Formula	Space group	System	Functional	Remark	Result
Ru2CuAl3	Cmmm	-	r²SCAN+SOC	-	density of states within about 0.2 eV of the Fermi level 0.298 states/eV per atom
tetragonal IrBaGe	P4/nmm, #129	-	HLE17	-	density of states within about 0.2 eV of the Fermi level 0.775 states/eV per atom
monoclinic SnRhCo2Y2	C2/m, #12	-	vdW-DF-cx	-	density of states within about 0.2 eV of the Fermi level 0.977 states/eV per atom; spin polarisation near the Fermi level -24.37 %; largest spin moment on one atom 0.268 μB
cubic ordered Ta0.5Nb0.5Cr2	F-43m, #216	-	r²SCAN	-	density of states within about 0.2 eV of the Fermi level 0.921 states/eV per atom
cubic InCu7	Fm-3m, #225	on the lattice of Pt7In	GGA-PBEsol	-	density of states within about 0.2 eV of the Fermi level 0.265 states/eV per atom
ScZr2PdCu2Al3	Amm2	-	GGA-PBEsol	-	density of states within about 0.2 eV of the Fermi level 0.700 states/eV per atom; shear modulus (Hill average) 60.72 GPa; Young's modulus (Hill average) 157.3 GPa; Poisson's ratio (Hill average) 0.295; longitudinal speed of sound in a polycrystal 5.891 km/s; transverse speed of sound in a polycrystal 3.175 km/s
cubic CuMoTiZr	F-43m, #216	-	MS-PBEl	-	density of states within about 0.2 eV of the Fermi level 0.750 states/eV per atom; mean Fermi velocity 3.740 10⁵ m/s
V3N2	R-3c	on the lattice of Nb3N2	HSE	-	density of states within about 0.2 eV of the Fermi level 0.525 states/eV per atom
MgMoRh2	P4/mmm	-	HSE	-	density of states within about 0.2 eV of the Fermi level 0.538 states/eV per atom
orthorhombic AuNb3	Cmmm, #65	-	v2-sregTM	-	density of states within about 0.2 eV of the Fermi level 0.727 states/eV per atom; mean Fermi velocity 4.444 10⁵ m/s
trigonal MnSeTe	P3m1, #156	-	MS2	-	density of states within about 0.2 eV of the Fermi level 0.319 states/eV per atom; mean Fermi velocity 4.806 10⁵ m/s; spin polarisation near the Fermi level 69.46 %; largest spin moment on one atom 3.327 μB
trigonal PbGe4C	P3m1, #156	-	HSEsol	-	density of states within about 0.2 eV of the Fermi level 0.213 states/eV per atom
TaRh2Cu	Fm-3m	-	r²SCAN	-	density of states within about 0.2 eV of the Fermi level 0.241 states/eV per atom; mean Fermi velocity 4.854 10⁵ m/s; Drude plasma energy (mean over directions) 3.534 eV; resistivity times mean free path, ρλ (mean over directions) 22.46 10⁻¹⁶ Ω m²
trigonal palladium ditelluride	P-3m1, #164	-1% uniaxial strain along [11-20]	LDA+SOC	-	density of states within about 0.2 eV of the Fermi level 0.515 states/eV per atom; mean Fermi velocity 5.887 10⁵ m/s
Ti2TaNbC4	Pmm2	-	LDA	-	density of states within about 0.2 eV of the Fermi level 0.300 states/eV per atom
TaPd2	Cmcm	-	HSE	doubtful	density of states within about 0.2 eV of the Fermi level 0.322 states/eV per atom
tetragonal AgAu2Mg3	P4/mmm, #123	on the lattice of Mg3Ir2Ag	AM05	-	density of states within about 0.2 eV of the Fermi level 0.250 states/eV per atom
hexagonal BaGeSb	P-6m2, #187	on the lattice of BaGeAs	WC	-	density of states within about 0.2 eV of the Fermi level 0.502 states/eV per atom
rhombohedral ZrWTe4	R3m, #160	-	LDA	-	density of states within about 0.2 eV of the Fermi level 0.314 states/eV per atom
YPd	Cmcm	+1.2% uniaxial strain along [010]	GGA-PBEsol	-	density of states within about 0.2 eV of the Fermi level 0.677 states/eV per atom; mean Fermi velocity 4.789 10⁵ m/s; energy relative to the unstrained cell 0.996 meV/atom; uniaxial stress, positive in tension 1.052 GPa
hexagonal tantalum phosphide	P-62m, #189	-	GGA-PBEsol	-	density of states within about 0.2 eV of the Fermi level 0.399 states/eV per atom
tetragonal CrV7	I4/mmm, #139	-	WC	-	density of states within about 0.2 eV of the Fermi level 1.609 states/eV per atom
rhombohedral InZr2N	R-3m, #166	-	HSE	-	density of states within about 0.2 eV of the Fermi level 0.359 states/eV per atom; mean Fermi velocity 4.564 10⁵ m/s
Y2Au3Si	R-3m	-	r²SCAN	-	density of states within about 0.2 eV of the Fermi level 0.522 states/eV per atom; Drude plasma energy (mean over directions) 4.332 eV; Drude plasma energy (in the basal plane) 3.803 eV; Drude plasma energy (along c) 5.232 eV; resistivity times mean free path, ρλ (mean over directions) 15.40 10⁻¹⁶ Ω m²; resistivity times mean free path, ρλ (in the basal plane) 18.69 10⁻¹⁶ Ω m²